gallium fluoride, slab model of the (10-10) surface, around 7 angstroms thick, outermost fluorine swapped out for bromine by hybrid DFT (HSE06) => computed E_gap 5.14 eV
HfTaSe3Te (P3m1, No. 156), Sb substitutional on Te, 1 out of 4 by r2SCAN+D3(BJ) (remark: doubtful) => substitution energy E_sub 0.91 eV
molybdenum (Im-3m, No. 229), substitutional Ce atom, 1 out of 32 by MGGAC (remark: doubtful) => average DOS within approximately ±0.4 eV of the Fermi level 0.627 states/eV per atom
Sc3HfZr2Ru3Ir3 (Imm2, No. 44) by DFT-PBEsol => formation energy from the elements -0.84 eV/atom
InAuAs2 (C2/m) by DFT-PBEsol => unit-cell parameter a 11.54 Å, b 3.676 Å, unit cell dimension c 4.259 Å
NiHfAs2 (P4/nmm, No. 129), (100) slab, thickness t = 9.5 Å by DFT (r2SCAN) => average DOS within approximately ±0.2 eV of the Fermi level 0.644 states/eV per atom
GaAl6P2As5 (Imm2, No. 44), Si substitutional on As (site 4 of 5), 1 out of 10 by hybrid DFT (HSE06) (remark: doubtful: the run may have ended in a false, metastable or unconverged electronic or spin state) => computed widest band gap in the vicinity of the Fermi level 1.483 eV
fcc rhodium metal, substitutional Mo atom, 1 out of 27 by DFT (LDA) (remark: doubtful: it includes the strain energy of another functional's geometry) => substitution energy E_sub -1.27 eV